Computed values

| Formula | Symmetry | Case | Functional | Remark | (ρλ)_c [10⁻¹⁶ Ω m²] |
|---|---|---|---|---|---|
| NiPtRu2 | #156 | - | DFT (PBE) | - | 7.235 |
| D022 Al3Nb | - | at 1.5 GPa | DFT (PBE) | doubtful | 62.17 |